L12 CrPt3 (space group Pm-3m), Cu substituting for Cr, 1 in 8 by r2SCAN (remark: doubtful) => substitution energy E$_{sub}$ 0.76 eV
SnHgAg$_2$S$_3$Te(0 1 0) surface (space group Cm, monoclinic), slab thickness = 8.2 Å by HISS => computed energy band gap 2.53 eV
Al$_4$RhIr$_2$Ca(10$\bar{1}$0) surface (space group R$\bar{3}$m, rhombohedral), slab thickness = 3.6 Å by r2SCAN => surface formation energy 1.84 J/m²
InZr$_3$C (space group C2/m, monoclinic) by PBEsol => Debye temperature derived from elastic moduli 375.7 K
La3Al2Sn2 (space group Immm), (010) surface, 9.1 Å film by PBEsol => density of electronic states g(E) within roughly 0.2 eV on either side of the Fermi level 0.972 states/eV per atom
Sc4H11F (space group Cm), neutral Sc vacancy (next to 11 H), 32-atom cell by r2SCAN => mean outward NN displacement Δr around the defect -0.229 Å, displacement d$_{max}$ of the most displaced host atom 1.688 Å
Cs2TaBrI5 (space group I4mm), Te substituting for Br, 1 in 4 by LDA => density of electronic states g(E) within roughly 0.4 eV on either side of the Fermi level 0.656 states/eV per atom
GaAlNb$_6$ (space group Pm$\bar{3}$, cubic) by rSCAN => heat of formation -0.24 eV per atom
GaIn$_4$Ti$_5$(1 1 0) surface (space group P4/mmm, tetragonal), slab thickness = 4.1 Å by r2SCAN => work function φ 4.23 eV
Ir$_4$YGe$_6$(1 0 0) surface (space group I$\bar{4}$2m, tetragonal), slab thickness = 9.9 Å by PET-OMat-S (machine-learned potential) => surface formation energy 1.64 J/m²
SnGe$_{13}$C$_2$ (space group Cm, monoclinic), neutral C monovacancy (site 1 of 2), 48-atom supercell by r2SCAN => mean outward NN displacement Δr around the defect -0.926 Å, displacement d$_{max}$ of the most displaced host atom 0.926 Å
Zr2Zn3 (space group P4/mbm) by r2SCAN => length of lattice vector a 6.516 Å, lattice parameter c 4.186 Å, mass per unit volume 7.074 g/cm3, average distance from each atom to its closest neighbor 2.598 Å, shortest interatomic distance 2.461 Å